We ran r²SCAN on an O atom (bonded to 1 In, 1 Ga and 2 Zn; 2.62 Å from the defect) at interstitial H (charge -1; as H on metal; nearest metals Zn at 1.7 Å, Zn at 1.7 Å, Zn at 2.4 Å, Zn at 2.5 Å and Zn at 3.0 Å) in amorphous phase of InGaZnO4 (270 K/ps quench) (remark: not checked against measurements; a learned potential made the glass; usually not the lowest form at this charge; without the cell's charged background, about 0.2 eV higher per unit of positive charge; with the core hole its sign may differ) and found that its initial-state O 1s core-level shift (CLS) from the mean O binding energy in the defect-free film is 0.02 eV and its O 1s BE shift (initial state only, same atom, defective minus pristine) is -0.55 eV.